{"compound": "Sc4La3BiO12", "space_group": "P1", "system": "under biaxial strain of +2% in the (001) plane, other dimensions fixed", "method": "r2SCAN", "mean in-plane stress σ∥ (positive = tensile) [GPa]": 5.440}
{"compound": "WSe3", "space_group": "Pm-3m", "system": "biaxially strained by +1.6% in the (001) plane", "method": "SOGGA11", "mean in-plane stress σ∥ (positive = tensile) [GPa]": 2.624}
{"compound": "SiO2", "space_group": "Cc", "system": "under biaxial strain of +1.6% in the (010) plane, other dimensions fixed", "method": "BKS (force field)", "remark": "doubtful: it relaxed to a cell whose proportions differ from the given one's by over 8%", "mean in-plane stress σ∥ (positive = tensile) [GPa]": 2.420}
{"compound": "Sb2S2Se", "space_group": "R-3m", "system": "biaxially strained by -1.5% in the (0001) plane", "method": "r²SCAN+rVV10", "mean in-plane stress σ∥ (positive = tensile) [GPa]": -1.703}
{"compound": "W2Mo2S7Se", "space_group": "P3m1", "system": "+1.5% biaxial strain in the (0001) plane", "method": "SCAN+rVV10", "mean in-plane stress σ∥ (positive = tensile) [GPa]": 4.250}
{"compound": "orthorhombic Sb2Se3", "system": "biaxially strained by -2% in the (010) plane", "method": "r²SCAN+D3(BJ)", "mean in-plane stress σ∥ (positive = tensile) [GPa]": -0.979}
{"compound": "AgTlGeF6", "space_group": "P312", "system": "under biaxial strain of -4.5% in the (0001) plane, other dimensions fixed", "method": "r2SCAN", "mean in-plane stress σ∥ (positive = tensile) [GPa]": -5.791}
{"compound": "NaH3N3C3O3Cl", "space_group": "R3m", "system": "biaxially strained by -0.75% in the (0001) plane", "method": "LDA", "mean in-plane stress σ∥ (positive = tensile) [GPa]": -0.348}